## SiC adsorbed on the Ru(0001) surface
r2SCAN+rVV10//rev-vdW-DF2 results
remark: the same calculation in rev-vdW-DF2 missed its lab check
formation energy (gas-phase references: CH$_4$, SiH$_4$, H$_2$): 0.28 eV

## H-terminated Si(110) except at the reaction site, reaction SiH3Cl(g) → SiH3* + Cl* (dissociative adsorption) at two top atoms that surface each other across a trough (bare Si and bare Si), 1.25 nm² cell
rev-vdW-DF2//r2SCAN+rVV10 results
remark: r2SCAN+rVV10 missed its lab check on barriers
barrier height referenced to the adsorbed state: 0.22 eV
ΔE$_{TS}$ with reactants at infinite separation as reference: -0.02 eV
activation energy for the back reaction: 2.33 eV
effective energy barrier (largest climb from any state to any later state on the path): 0.22 eV

## oxygen vacancy with 2 incorporated hydrogen atoms near the interface of amorphous Al$_2$O$_3$ on amorphous InGaZnO$_4$, 1.5 Å into the amorphous InGaZnO4 from interface 1
HSE06 results
remark: one site in one model; a metastable level; the passivant doesn't stay bonded at the defect; this method missed its lab check
defect level (+3/+2) above E$_V$ of a-InGaZnO$_4$: 1.18 eV

## clean α-Al$_2$O$_3$(0001) surface, O atom (in C3H5O2; bonded to C; accepting an H bond from O) of reacted EtCOOH (split into C3H5O2 (on Al) and H (on O)), coverage 0.73 per nm²
HSE06 ΔSCF on r2SCAN+rVV10 geometries results
remark: other products may be lower
binding energy E$_b$ of the oxygen 1s level with respect to the vacuum level of the surface without adsorbates (calibrated to one measured line): 536.98 eV
O 1s CLS relative to the substrate component: 1.74 eV

## gas-phase reaction S(NMe2)2 → S(NMe2) + NMe2
a collision-limit estimate on r2SCAN-D4//PBE0-D3(BJ) results
remark: not checked against measurements
log10 of an upper bound on the high-pressure rate constant in s⁻¹ at 200 °C: 0.9
log10 of an upper bound on the high-pressure rate constant in s⁻¹ at 300 °C: 4.2
log10 of an upper bound on the high-pressure rate constant in s⁻¹ at 400 °C: 6.5

## reaction [CoCl$_4$(H$_2$O)$_2$]⁻ + Cl⁻ ⇌ [CoCl$_5$(H$_2$O)]²⁻ + H$_2$O in aqueous solution
PBE0-D3(BJ)/SMD//B3LYP-D4 with no outer waters results
remark: the same calculation in ωB97M-V/SMD missed its lab check; the method's mean absolute error on like measurements is 8.8 log units; a closed shell was kept, though an open one is lower; a structure keeps a stray imaginary mode; a species may have a lower form
binding constant expressed as log10 K at 25 °C: -0.8

## α-dibismuth tritelluride, boron incorporated on the tellurium sublattice, on the 6c site with 3 Bi + 2 Te neighbours at a mean 3.36 Å, with the pure elements as reservoirs
rev-vdW-DF2 with HSE06 band edges results
remark: not checked against measurements
formation energy for E$_F$ in the middle of the band gap: 3.93 eV
ground-state defect charge for E$_F$ − E$_V$ = E$_g$/2: -1 e

## Σ37 (610)[001] symmetric tilt grain boundary in fcc Ir
PBEsol results
remark: the same calculation in r2SCAN missed its lab check
grain boundary energy: 2.046 J/m2

## isolated system of one neutral bromine atom and one neutral antimony atom, lowest electronic state found, relative to the separate atoms
scalar-relativistic Hartree-Fock results
remark: not checked against measurements
pair potential V(r) at r = 0.7 Å: 899.4 eV
pair potential V(r) at r = 0.8 Å: 549.7 eV
pair potential V(r) at r = 0.9 Å: 339.1 eV
pair potential V(r) at r = 1 Å: 215.9 eV
pair potential V(r) at r = 1.1 Å: 142.1 eV
pair potential V(r) at r = 1.2 Å: 95.71 eV

## amorphous HfO2 and amorphous SiO2 between TiN(001) electrodes with 1.7 more O per nm², Hf atom (bonded to 7 O at 2.04 to 2.57 Å; 2.9 Å into the amorphous HfO2 from the electrode's outer plane) in a stack
r2SCAN ΔSCF results
remark: atoms' shifts narrowly missed their lab check; one small model of the interface; a final state screened by an electron from the metal, up to 1 eV under the poorly screened one; the oxide's binding energies are probably too high
Hf 4f binding energy relative to gas-phase HfF$_4$ (solid referenced to the Fermi level, gas to the vacuum level): -7.98 eV

## bare (110) face of tungsten, reaction MoCl5 → MoCl4* + Cl* at a full inhibitor layer of iodoethane (bound by EtI → C2H4* + I* + ½ H2; 2.7 per nm²), less one molecule per cell,, 1.48 nm² cell, gas at 10 Pa
transition-state theory on rev-vdW-DF2//r2SCAN+rVV10 results
remark: not checked against measurements; an unconfirmed saddle; its electronic state is in doubt; the inhibitors move aside, over an unknown barrier; the reference layer relaxed to a lower form; with estimated vibrations
log10 of the back-reaction rate constant in s⁻¹ at 400 °C: 10.8

## amorphous indium gallium zinc oxide with an atomic ratio of In:Ga:Zn = 4:2:3, O atom (of a hydroxyl; neighbours Zn at 2.02 Å (which has 4 O), Zn at 2.05 Å (4 O), In at 2.30 Å (6 O); H at 0.993 Å; 0.99 Å from the defect) at interstitial H (charge +1; as a hydroxyl; nearest metals Zn at 2.3 Å, Zn at 2.4 Å, In at 2.7 Å, In at 2.8 Å and Ga at 2.9 Å)
LAK with a full core hole on r2SCAN geometries results
remark: such values missed their lab check; a learned potential made the glass; the structure isn't a minimum in HSE06; includes a lasting rearrangement of the glass
chemical shift of the O K absorption edge onset vs. the same atom with the defect absent: 1.75 eV
O K-edge NEXAFS centroid shift referenced to the same atom without the defect: 1.07 eV